First-principles data

We ran r2SCAN meta-GGA on an O atom (bonded to 2 In and 2 Zn; 3.75 Å from the defect) at an O vacancy holding one H (charge +1; as H on metal; the missing O was bonded to 2 In, 1 Ga and 1 Zn; nearest metals Ga at 1.8 Å, Zn at 2.1 Å, In at 2.2 Å, In at 2.5 Å and In at 3.4 Å) in amorphous InGaZnO_x (In/Ga/Zn molar ratio 3/2/1) (remark: such values missed their lab check; a learned potential made the glass) and found that its oxygen-17 quadrupolar coupling C_Q is -1.71 MHz and its asymmetry parameter η of the electric field gradient tensor is 0.46.

We ran LAK on r2SCAN geometries on an O atom (bonded to 3 Ga; 3.15 Å from the defect) at interstitial H (charge -1; as H on metal; nearest metals Ga at 1.6 Å, Ga at 2.6 Å, Ga at 2.7 Å, Ga at 2.8 Å and Zn at 2.9 Å) in amorphous Ga-Zn oxide (Ga:Zn = 5:1) (remark: such values missed their lab check; a learned potential made the glass; usually not the lowest form at this charge) and found that its oxygen-17 quadrupolar coupling C_Q is 4.11 MHz.

We ran HSE06 on r2SCAN geometries on an O atom (bonded to 1 In and 2 Ga; 3.85 Å from the defect) at an O vacancy (charge +2; the missing O was bonded to 2 Ga and 1 Zn; nearest metals Ga at 1.9 Å, Zn at 2.1 Å, Ga at 2.6 Å, Ga at 3.4 Å and Ga at 3.4 Å) in amorphous InGaZnO_x (In/Ga/Zn molar ratio 1/4/1) (remark: such values missed their lab check; a learned potential made the glass; includes a lasting rearrangement of the glass) and found that its oxygen-17 quadrupolar coupling C_Q is 5.04 MHz.

When an O atom (bonded to 4 In; 3.32 Å from the defect) at interstitial H (charge +1; as a hydroxyl; nearest metals Zn at 2.4 Å, In at 2.6 Å, In at 2.8 Å, In at 2.9 Å and In at 3.0 Å) in amorphous In-Zn-O with In:Zn = 2:1 is calculated with HSE06 on r2SCAN geometries (remark: such values missed their lab check; a learned potential made the glass; the structure isn't a minimum in HSE06), the oxygen-17 quadrupolar coupling C_Q is -3.89 MHz.

We ran LAK on r2SCAN geometries on an O atom (bonded to 3 In and 1 Zn; to 2 In and 2 Zn without the defect; 2.79 Å from the defect) at an O vacancy with one H 3.6 Å away (charge -1; as H on metal; the missing O was bonded to 1 In, 2 Ga and 1 Zn; the metals nearest to the vacant site are Ga at 1.3 Å, In at 1.7 Å, Zn at 2.7 Å, Ga at 3.1 Å and Zn at 3.3 Å) in amorphous InGaZnO_x (In/Ga/Zn molar ratio 2/1/3) (remark: such values missed their lab check; a learned potential made the glass; metals trap two of the electrons, and in HSE06 such forms are almost never as stable as charge +1) and found that its oxygen-17 quadrupolar coupling C_Q is 2.38 MHz.